Relaxed structures from a DFT study of Ga on Mg's site next to a vacancy of Mg in MgO (Fm-3m)

They can include metastable forms, forms that only their symmetry keeps from distorting, and reference structures, such as a clean host or a free molecule. Many lattices were held, and may come from another functional. Learned potentials proposed many of the starting structures, and made any amorphous part.

A supercell with the defect (1 Ga, 78 Mg and 80 O atoms, charge +2, net moment 3 μB), relaxed in HSE06:
159
Lattice="4.2038 8.4076 -8.4076 8.4076 8.4076 4.2038 8.4076 -8.4076 4.2038" pbc="T T T"
Ga 4.203 8.354 -8.351
O 8.398 4.225 -6.304
O 6.305 6.301 -6.301
O 8.38 8.377 -6.312
Mg 6.267 8.45 -6.294
Mg 8.408 10.515 -6.299
O 8.417 12.614 -6.295
O 8.414 2.091 -4.204
Mg 10.508 2.119 -4.207
O 2.111 4.209 -4.212
Mg 4.205 4.18 -4.184
O 6.3 4.208 -4.212
Mg 8.409 4.2 -4.2
O 10.517 4.204 -4.212
O 4.207 6.278 -4.207
Mg 6.311 6.299 -4.175
O 8.398 6.304 -4.231
Mg 10.529 6.306 -4.195
O 6.286 8.392 -4.225
Mg 8.405 8.41 -4.209
O 10.512 8.405 -4.211
O 8.411 10.51 -4.201
Mg 10.517 10.511 -4.205
O 12.614 10.528 -4.175
O 10.531 12.629 -4.186
O 12.612 0.118 -2.185
Mg 6.286 0.008 -2.097
O 8.439 -0.032 -2.108
Mg 10.55 0.042 -2.092
O 2.104 2.099 -2.1
Mg 4.202 2.096 -2.094
O 6.308 2.093 -2.102
Mg 8.412 2.106 -2.101
O 10.502 2.116 -2.109
O 14.723 2.117 -2.103
Mg 12.612 2.152 -2.1
O 4.205 4.206 -2.099
Mg 6.308 4.194 -2.096
O 8.401 4.209 -2.109
Mg 10.504 4.209 -2.102
O 12.613 4.209 -2.112
Mg 14.721 4.21 -2.095
O 6.289 6.303 -2.11
Mg 8.407 6.304 -2.103
O 10.503 6.305 -2.11
Mg 12.612 6.301 -2.1
O 14.724 6.304 -2.091
O 8.4 8.405 -2.116
Mg 10.502 8.394 -2.107
O 12.612 8.386 -2.1
Mg 14.722 8.394 -2.097
O 16.824 8.407 -2.083
Mg 12.612 10.412 -2.092
Mg 8.402 10.504 -2.107
O 10.523 10.511 -2.1
O 14.701 10.51 -2.095
Mg 10.506 12.578 -2.096
O 12.612 12.609 -2.074
Mg 14.719 12.578 -2.094
Mg 12.612 0.003 -0.059
Mg 6.306 -2.103 0.003
O 8.426 -2.103 -0.025
Mg 10.509 -2.109 0.028
O 2.026 -0.007 0.01
Mg 4.209 -0.002 0.007
O 6.309 -0.01 0.001
Mg 8.42 0.003 -0.003
O 10.533 -0.016 -0.02
Mg 2.106 2.118 0
O 4.198 2.087 0.006
Mg 6.31 2.099 0.002
O 8.412 2.094 -0.005
Mg 10.511 2.111 -0.001
O 12.611 2.105 -0.004
Mg 14.711 2.113 0.001
Mg 4.207 4.194 0.016
O 6.305 4.199 -0.001
Mg 8.407 4.199 -0.006
O 10.506 4.206 -0.004
Mg 12.605 4.208 0.003
O 14.716 4.212 0.009
Mg 16.821 4.205 0.002
Mg 6.307 6.304 0.005
O 8.402 6.316 -0.008
Mg 10.509 6.303 -0.008
O 12.606 6.304 -0.001
Mg 14.692 6.302 -0.006
O 16.847 6.313 0.036
Mg 18.959 6.295 -0.039
Mg 8.403 8.412 -0.024
O 10.498 8.408 -0.001
Mg 12.605 8.392 0.008
O 14.713 8.4 0.01
Mg 16.808 8.404 0.007
O 18.992 8.401 0.009
Mg 10.507 10.503 0.004
O 12.611 10.502 -0.004
Mg 14.715 10.5 0.008
Mg 6.324 -4.216 2.099
O 8.417 -4.206 2.102
Mg 10.512 -4.212 2.106
Mg 4.335 -2.104 2.108
O 6.34 -2.101 2.097
Mg 8.421 -2.101 2.105
O 10.529 -2.106 2.095
Mg 6.33 0.012 2.102
O 8.423 0 2.099
Mg 10.52 0.004 2.099
O 12.612 -0.027 2.08
Mg 14.704 0.003 2.094
O 6.307 2.097 2.106
Mg 8.414 2.11 2.103
O 10.51 2.1 2.103
Mg 12.606 2.099 2.095
O 14.71 2.102 2.099
Mg 6.311 4.201 2.097
O 8.407 4.206 2.101
Mg 10.504 4.201 2.094
O 12.6 4.205 2.111
Mg 14.69 4.191 2.103
O 16.826 4.226 2.104
O 6.302 6.311 2.092
Mg 8.408 6.304 2.055
O 10.51 6.31 2.09
Mg 12.593 6.302 2.099
O 14.678 6.307 2.112
Mg 16.683 6.302 2.103
O 18.924 6.299 2.108
Mg 10.508 8.41 2.086
O 12.596 8.404 2.118
Mg 12.612 -2.112 2.195
O 8.406 8.423 2.158
O 8.407 6.39 4.09
O 8.409 -6.361 4.189
Mg 8.413 -4.186 4.2
O 10.508 -4.206 4.205
O 8.418 -2.101 4.201
Mg 10.51 -2.102 4.219
O 12.611 -2.103 4.222
Mg 8.416 -0.009 4.2
O 10.515 -0.001 4.208
Mg 12.611 0.005 4.214
O 14.715 0.002 4.203
Mg 10.504 2.103 4.202
O 12.605 2.102 4.207
Mg 14.709 2.104 4.2
O 16.816 2.099 4.2
O 10.488 4.221 4.223
Mg 12.6 4.202 4.204
O 14.711 4.211 4.205
Mg 16.818 4.198 4.204
Mg 8.408 4.26 4.204
Mg 10.467 6.295 4.166
O 12.576 6.313 4.241
Mg 12.619 -2.105 6.31
Mg 14.711 0.004 6.291
Mg 12.615 2.096 6.308
O 14.712 2.102 6.307
Mg 16.818 2.105 6.299
